DFT results

According to PET-OMAD-S+D3(BJ) (machine-learned potential), AuKCsAs (P2$_{1}$/m) (external pressure of 2 GPa) has a mean atomic volume of 27 Å^3/atom. According to HSEsol, TaVNbRu (P4mm) has a mean atomic volume of 15 Å^3/atom. At the r2SCAN level, RhTi$_{2}$Mg (P4mm) (external pressure of 6 GPa) shows a mean atomic volume of 16 Å^3/atom. At the vdW-DF2 level, VNi (Cmmm) shows a mean atomic volume of 13 Å^3/atom.